Simulation summary

rhombohedral CoO8Cl2 (R-3)
functional: rVV10
bulk modulus: 23 GPa

tetragonal ordered CdS0.2Se0.8 (I-4)
functional: Stillinger-Weber (force field)
bulk modulus: 55 GPa

tetragonal Co3Cu4 (I4mm)
functional: PET-OMat-S (machine-learned potential)
bulk modulus: 161 GPa

monoclinic Sr6LiMgPd6 (C2/m)
functional: DFT (PBEsol)
bulk modulus: 47 GPa

rhombohedral Ca2BiSbO6 (R-3)
functional: MACE-MPA-0+D3(BJ) (machine-learned potential)
bulk modulus: 127 GPa

cubic Sc3Sn (Pm-3m)
functional: DFT (PBEsol)
bulk modulus: 70 GPa

tetragonal TaRu5Si4 (P4/mmm)
functional: DFT (PBEsol)
bulk modulus: 277 GPa

tetragonal LiYS2 (I4_1/amd)
functional: DFT (r2SCAN)
bulk modulus: 58 GPa

monoclinic OsRuFe2P4 (Pm)
functional: DFT (PBEsol)
bulk modulus: 239 GPa

orthorhombic Zr2Ni2In (Cmmm)
functional: SevenNet-l3i5 (machine-learned potential)
bulk modulus: 104 GPa

CoSiGe (F-43m)
functional: DFT (PBEsol)
bulk modulus: 154 GPa

cubic Mn8CN (Fm-3m)
functional: MACE-MPA-0 (machine-learned potential)
bulk modulus: 145 GPa

Hf2NiZnN (P4/nmm)
functional: DFT (PBEsol)
bulk modulus: 188 GPa

triclinic Gd3CuO6 (P-1)
functional: SevenNet-0+D3(BJ) (machine-learned potential)
bulk modulus: 87 GPa

monoclinic Au7In2Ga2 (C2/m)
functional: DFT (PBEsol)
bulk modulus: 102 GPa

orthorhombic CaY2O4 (Cmcm)
functional: SevenNet-0 (machine-learned potential)
bulk modulus: 110 GPa

monoclinic Ag6AsPSe8 (Pm)
functional: DFT (r2SCAN)
bulk modulus: 40 GPa

monoclinic Li2BaSiSSe3 (Cm)
functional: PET-OMat-S (machine-learned potential)
bulk modulus: 35 GPa

Mg2Ge2PSbAs2 (C2)
functional: PET-OMat-S (machine-learned potential)
bulk modulus: 50 GPa

BeHg3Te4 (Amm2)
functional: DFT (PBEsol)
bulk modulus: 44 GPa

cubic Ta3Mo5 (Im-3m)
functional: PET-OMat-S (machine-learned potential)
bulk modulus: 230 GPa

tetragonal Ca2Ir2In (P4/mbm)
functional: PET-OMAD-S (machine-learned potential)
bulk modulus: 90 GPa

hexagonal Zr3Ru3Ge2Si (P-62m)
functional: MACE-MPA-0 (machine-learned potential)
bulk modulus: 205 GPa

Ag2CdSnS2Se2 (P1)
functional: PET-OMAD-S (machine-learned potential)
bulk modulus: 52 GPa

trigonal RbLi2AcBi2 (P-3m1)
functional: MACE-MPA-0 (machine-learned potential)
bulk modulus: 17 GPa

orthorhombic Cs2PtI2Br2 (Pmm2)
functional: hybrid DFT (HSE06)
bulk modulus: 8 GPa

rhombohedral Sc5Ti3N8 (R-3m)
functional: MACE-MPA-0 (machine-learned potential)
bulk modulus: 225 GPa

Ba2AuSb (P4/mmm)
functional: SevenNet-0 (machine-learned potential)
bulk modulus: 27 GPa

monoclinic La2CuPd5Al (Cm)
functional: PET-OMat-S (machine-learned potential)
bulk modulus: 99 GPa

rhombohedral SrRh2Zn (R-3m)
functional: PET-MAD-S 1.6 (machine-learned potential)
bulk modulus: 76 GPa

Sr2CdGe2OS6 (P-421m)
functional: SevenNet-0 (machine-learned potential)
bulk modulus: 37 GPa

orthorhombic MnIrCoSi (Imm2)
functional: DFT (PBEsol)
bulk modulus: 255 GPa